Simulation summary

At the DFT-PBEsol level, hexagonal V2CSi [P6_3/mmc] shows a density of states within about 0.4 eV of the Fermi level of 0.605 states/eV per atom. At the DFT-HSE06 level, I substituting for Te in Y3SnTe2 [Immm] (10% I) shows a density of states within about 0.4 eV of the Fermi level of 0.321 states/eV per atom. According to DFT-HSE06, orthorhombic TaVGa [Imma] has a density of states within about 0.4 eV of the Fermi level of 0.530 states/eV per atom. At the DFT (LDA) level, tetragonal CaRhN [P4_2/mmc] shows a density of states within about 0.4 eV of the Fermi level of 0.430 states/eV per atom.